{"formula": "RbKPb2As2", "sg": "P3m1", "case": "neutral Li interstitial, 24-atom cell, from the pure elements", "xc": "PET-OMat-S (machine-learned potential)", "formation enthalpy [eV]": -0.20}
{"formula": "hexagonal trivanadium tetrasulfide", "sg": "#176", "case": "phosphorus incorporated on the sulfur sublattice (4-fold site), site fraction 1/16", "xc": "r²SCAN", "substitution energy [eV]": 1.24}
{"formula": "orthorhombic Ag4Ca2Ga3Zn", "sg": "#21", "case": "indium incorporated on the gallium sublattice (4-fold site), site fraction 1/9", "xc": "r²SCAN", "electronic density of states near the Fermi level (within about 0.4 eV) [states/eV per atom]": 0.443}
{"formula": "orthorhombic CuNi2Ti (100) surface", "sg": "#59", "case": "6.3 Å slab", "xc": "HSE12s", "electronic density of states near the Fermi level (within about 0.2 eV) [states/eV per atom]": 0.298}
{"formula": "rhombohedral InSb2Te4", "sg": "#166", "case": "ultrathin sheet, 2-layer slab", "xc": "r²SCAN+D3(BJ)", "workfunction [eV]": 4.59}
{"formula": "Al2NP", "sg": "R3m", "xc": "MACE-MPA-0 (machine-learned potential)", "C44 [GPa]": 54.95, "ν_VRH": 0.297, "hardness (Vickers, empirical estimate) [GPa]": 8.021, "v_L (polycrystal) [km s⁻¹]": 8.246, "transverse wave speed c_T in a polycrystalline solid [km s⁻¹]": 4.427, "Debye temperature (elastic) [K]": 594.7}
{"formula": "cubic KLaO6Ta2", "sg": "#225", "case": "strontium incorporated on the potassium sublattice, site fraction 1/4", "xc": "r²SCAN", "electronic density of states near the Fermi level (within about 0.4 eV) [states/eV per atom]": 0.300}
{"formula": "orthorhombic Hf2MoN2Ti (010) surface", "sg": "#38", "case": "14.9 Å slab", "xc": "LDA", "calculated bandgap [eV]": 0.00}
{"formula": "tetragonal LAH (001) surface", "sg": "#88", "case": "10.4 Å slab", "xc": "HSEsol", "calculated bandgap [eV]": 5.21}
{"formula": "monoclinic Br4HgTl2 (001) surface", "sg": "#12", "case": "14.8 Å slab", "xc": "GGA-PBEsol", "surface formation energy [J m-2]": 0.06}
{"formula": "CaLaPt4Sn2", "sg": "P-6m2", "xc": "v2-sregTM", "electronic density of states near the Fermi level (within about 0.4 eV) [states/eV per atom]": 0.499}
{"formula": "tetragonal ordered Ta2W2.5Mo0.5", "sg": "#123", "xc": "HSE06", "electronic density of states near the Fermi level (within about 0.2 eV) [states/eV per atom]": 0.490}
{"formula": "Ti2VGe2", "sg": "P4/mbm", "case": "(101) surface, 6.2 Å film", "xc": "HSE06", "calculated bandgap [eV]": 0.00}
{"formula": "L12 ZrAl3", "sg": "Pm-3m", "case": "Hf substituting for Zr, 1 in 8", "xc": "SCAN", "electronic density of states near the Fermi level (within about 0.4 eV) [states/eV per atom]": 0.407}
{"formula": "Ga2Se3", "sg": "C2/m", "case": "Ge substituting for Ga (4-fold site), 1 in 12", "xc": "LDA", "calculated widest DOS gap near the Fermi level E_F [eV]": 0.641, "calculated E_gap (HOMO-LUMO) [eV]": 0.000, "measured": "undoped Ga2Se3 (phase not stated): band gap = 2.0 eV"}
{"formula": "orthorhombic RuTi3", "sg": "#63", "case": "nickel incorporated on the ruthenium sublattice, site fraction 1/8", "xc": "r²SCAN", "a-axis length [angstrom]": 6.436, "length of lattice vector b [angstrom]": 8.941, "unit-cell edge length c [angstrom]": 4.320, "avg. dopant–NN distance (8 neighbors) [angstrom]": 2.721, "relative change in mean atomic volume [%]": -0.343}
{"formula": "orthorhombic Pd3Se2", "sg": "#63", "case": "bromine incorporated on the selenium sublattice (8-fold site), site fraction 1/12", "xc": "rev-vdW-DF2", "electronic density of states near the Fermi level (within about 0.4 eV) [states/eV per atom]": 0.617}
{"formula": "monoclinic ordered Ga0.625Al0.375P", "sg": "#8", "xc": "HSE06", "calculated widest DOS gap near the Fermi level E_F [eV]": 2.238, "calculated E_gap (HOMO-LUMO) [eV]": 2.238}
{"formula": "TiNbSi4", "sg": "F222", "case": "(110) surface, 8.3 Å film", "xc": "GGA-PBEsol", "workfunction [eV]": 4.26}
{"formula": "orthorhombic BaCuSn2 (001) surface", "sg": "#63", "case": "4.6 Å slab", "xc": "vdW-DF-C09", "workfunction [eV]": 3.17}
{"formula": "cubic Be3Te4Zn", "sg": "#215", "case": "antimony incorporated on the tellurium sublattice, site fraction 1/32", "xc": "OFR2", "remark": "doubtful: it includes the strain energy of another functional's geometry", "substitution energy [eV]": 1.76}
{"formula": "orthorhombic Al4Cu2NiRu", "sg": "#38", "xc": "r²SCAN", "electronic density of states near the Fermi level (within about 0.4 eV) [states/eV per atom]": 0.296}
{"formula": "hexagonal Sc3Si2Sn3", "sg": "#189", "xc": "r²SCAN", "remark": "doubtful: the cell and its end members may not have kept one structure", "alloy formation enthalpy from the P-62m parent compounds Sc3Si5 and Sc3Sn5 [meV per atom]": 17.75}
{"formula": "orthorhombic BNTi2 (100) surface", "sg": "#63", "case": "7.8 Å slab", "xc": "GGA-PBEsol", "surface formation energy [J m-2]": 3.20}
{"formula": "tetragonal Fe2Mn4Ni3Pt", "sg": "#99", "xc": "GGA-PBEsol", "net magnetic moment μ [μB/atom]": 1.38}
{"formula": "monoclinic Ge2NiZr2", "sg": "#12", "xc": "PET-OMat-S (machine-learned potential)", "cell volume per atom [Å³/atom]": 17.0}
{"formula": "cubic PdPtScZr (110) surface", "sg": "#216", "case": "7.0 Å slab", "xc": "PET-OMAD-S (machine-learned potential)", "surface formation energy [J m-2]": 1.29}
{"formula": "monoclinic La8PdSn2", "sg": "#12", "xc": "HSE06", "remark": "doubtful: it includes the strain energy of another functional's geometry", "formation energy per atom [eV atom⁻¹]": -0.52}
{"formula": "tetragonal CoMn2Zn", "sg": "#99", "case": "iridium incorporated on the cobalt sublattice, site fraction 1/8", "xc": "MACE-MPA-0 (machine-learned potential)", "substitution energy [eV]": -0.38}
{"formula": "trigonal Ge5SiSn6", "sg": "#156", "xc": "optB86b-vdW", "electronic density of states near the Fermi level (within about 0.4 eV) [states/eV per atom]": 0.196}
{"formula": "tetragonal ordered ZnSe0.25S0.25Te0.5", "sg": "#82", "xc": "HSE06", "cell volume per atom [Å³/atom]": 25.0}
{"formula": "rock-salt plutonium monotelluride (110) surface", "case": "6.5 Å slab", "xc": "LDA", "workfunction [eV]": 3.25}